| Crystal | Symmetry | Case | Method | Remark | Result |
|---|---|---|---|---|---|
| Al(acac) adsorbed on Al-terminated θ-CuAl2(001) precovered with 10.9 O per nm² | - | 1.46 nm² cell, acac: acetylacetonate | r2SCAN+rVV10//rev-vdW-DF2 | the same calculation in rev-vdW-DF2 missed its lab check on clean surfaces; the surface itself rearranges; the layer rearranges into a lower form than its reference; may include a further rebuilding of the surface | formation energy (reference phases: Al(s), CH₄(g), H₂O(g), H₂(g)) 2.81 eV; adsorption energy relative to that on the clean surface (positive = destabilized) -0.86 eV |
| bare InP(110) | - | etch step *InF + F2(g) → *InF-F + F (on 1 P) (F2 splitting its F-F bond; once the site has reacted with 1 F2), 1.47 nm² cell | RPBE//r2SCAN+rVV10 | not checked against measurements; a barrierless path may exist; a higher saddle may lie on the way; a lower path may exist; the saddle covers only a later part of the step | activation energy from the initial state 0.19 eV; energy of the transition state relative to the isolated reactants -5.16 eV |
| C | Fd-3m | N on C's site next to O on C's site, in its lowest form at each charge | HSE06 | - | CTL (+1/0) referenced to the valence band edge, cell volume changed hydrostatically by -1.5% 2.552 eV; CTL (+1/0) referenced to the valence band edge, cell volume changed hydrostatically by +1.5% 2.392 eV; charge transition level ε(+1/0) relative to the VBM at -2% biaxial strain in the (001) plane, most favorable defect orientation 2.238 eV; charge transition level ε(+1/0) relative to the VBM at +2% biaxial strain in the (001) plane, most favorable defect orientation 1.897 eV; (+1/0) charge transition level above the VBM at -1% strain under uniaxial stress along [110], most favorable defect orientation 2.380 eV; (+1/0) charge transition level above the VBM at +1% strain under uniaxial stress along [110], most favorable defect orientation 2.400 eV |
| aqueous C10H13N2O8³⁻ | - | singlet, protonated at amine N; ligand, in any protonation state: ethylenediaminetetraacetate | B3LYP-D4/C-PCM with no outer waters | - | largest harmonic wavenumber 3289 cm⁻¹ |